Computed values

MACE-MPA-0 (machine-learned potential) predicts that TiPdCuIn (space group F-43m) has a K_0 of 124 GPa. MACE-MPA-0 (machine-learned potential) gives CsRbPuO2Br4 (space group #8) a K_0 of 12 GPa. r2SCAN meta-GGA gives Ta3Mo2Fe (space group #123) a K_0 of 224 GPa. MACE-MPA-0 (machine-learned potential) predicts that InNiF6 (space group #148) has a K_0 of 25 GPa. DFT (PBEsol) predicts that Ga2AlP2Sb (space group Cm) has a K_0 of 72 GPa. PET-OMat-S (machine-learned potential) predicts that Ag5Cu2 (space group R-3m) has a K_0 of 97 GPa. PET-OMAD-S (machine-learned potential) gives HfRuPdGa (space group #119) a K_0 of 182 GPa. DFT (PBEsol) gives Ni2AgCuIn2 (space group #156) a K_0 of 133 GPa. PET-OMat-S (machine-learned potential) gives BaAuZn2Si (space group I4mm) a K_0 of 58 GPa. PET-OMat-S (machine-learned potential) predicts that Sr3As2 (space group P-3m1) (remark: doubtful: it relaxed to a cell whose proportions differ from the given one's by over 8%) has a K_0 of 27 GPa. SevenNet-0 (machine-learned potential) predicts that TiIrO4 (space group #109) has a K_0 of 219 GPa. PET-OMat-S (machine-learned potential) predicts that RuFeCoGa (space group #216) has a K_0 of 185 GPa. DFT (PBEsol) gives HfPdNiAl (space group #186) a K_0 of 168 GPa. MACE-MPA-0 (machine-learned potential) gives Hf3TiS8 (space group #166) a K_0 of 50 GPa. HSE06 hybrid DFT predicts that Zr4Zn2In5 (space group #10) has a K_0 of 97 GPa. DFT (PBEsol) predicts that Y3PdZn3Ge2 (space group #189) has a K_0 of 93 GPa. DFT (PBEsol) predicts that BaMgAl2Si (space group #44) has a K_0 of 54 GPa. PET-OMat-S (machine-learned potential) predicts that ScInW2O8 (space group #164) has a K_0 of 32 GPa. PET-OMat-S (machine-learned potential) gives Ir2PtCo3 (space group #123) a K_0 of 143 GPa. SevenNet-l3i5 (machine-learned potential) gives Al2TaNbO8 (space group Cm) a K_0 of 176 GPa. DFT (PBEsol) gives Ca2AgInSe4 (space group #121) a K_0 of 42 GPa. r²SCAN+D3(BJ) predicts that Ta4Se5S3 (space group #8) has a K_0 of 43 GPa. DFT (PBEsol) gives Sr2MgP2 (space group #36) a K_0 of 47 GPa. r2SCAN meta-GGA gives AcLaTl2TeSe3 (space group #6) a K_0 of 33 GPa.